## monoclinic Ga3AlNi2Y2 (space group Cm)
LDA results
remark: doubtful: it includes the strain energy of another functional's geometry
excess enthalpy over a mechanical mixture of Cmcm YNiGa2 and Cmcm YNiAl2: -1.652 meV atom⁻¹